DFT results

wurtzite gallium nitride, Ga-site Cd paired with N-site As (Cd(Ga)–As(N)), charge 0, spin 1/2, about Cs symmetry, nucleus: Ga with 4 N at 1.91 to 1.97 Å, 3.31 Å from the atom with the most spin; r2SCAN on HSE06 geometries (remark: the isotropic part lacks core polarization; in a test radical the isotropic part was over 25% off the all-electron value); Fermi contact term for ⁶⁹Ga -10.4 MHz; axial hyperfine coupling constant b of ⁶⁹Ga (with A∥ = a + 2b) 0.32 MHz
monoclinic gallium oxide, Ga-site Be (Be(Ga)), charge +1, spin 1, on the Ga site with 4 O at a mean 1.84 Å, about C1 symmetry, nucleus: Ga with 6 O at 1.92 to 2.15 Å, 2.15 Å from the atom with the most spin, mean of 2 alike; r2SCAN on HSE06 geometries (remark: a lower, rearranged state exists; the isotropic part lacks core polarization; in a test radical the isotropic part was over 25% off the all-electron value); Fermi contact term for ⁶⁹Ga -20.6 MHz; axial hyperfine coupling constant b of ⁶⁹Ga (with A∥ = a + 2b) -0.36 MHz